Computed values

We ran PBEsol on cubic NbC (wavelength: 633, thickness: 10) and found that its colour coordinate b* is 7, its CIE 1976 a,b chroma is 7, its solar absorptance αs (flat surface) is 39 %, its luminous transmittance in daylight (10 nm film) is 39 %, its energy width of the hyperbolic regime is 0.00 eV and its polarization contrast in reflectance at 633 nm is 0 points. When Sn2GaHg3F9 in P-1 is calculated with HSE06, the computed bandgap energy is 2.12 eV. When TlCs2AsI6 in R-3 is calculated with r2SCAN with spin-orbit coupling, the bandgap computed using r2SCAN with SOC is 0.47 eV. We ran PBEsol on TcSc2Li in Fm-3m and found that its λ⟨ω²⟩ is 127 meV² and its ω_log is 16.0 meV. When K3TlF4 in Fmm2 is calculated with DD-r2SCANH with spin-orbit coupling, the computed bandgap energy is 6.87 eV. We ran vdW-DF3-opt2 on AgSrCl in P4/nmm and found that its D_calc is 5.08 g/cm3, its E_hull (compound itself excluded from the hull) is 158 meV atom⁻¹ and its electronic density of states at the Fermi level N(EF) is 0.31 per eV per atom. When SiCl2 in Pnma is calculated with r2SCAN+rVV10, the magnetization M is 0.00 μB per atom. We ran r2SCAN on TiAgO2F in Ima2 and found that its high-frequency dielectric constant ε∞ (r2SCAN) is 5.61.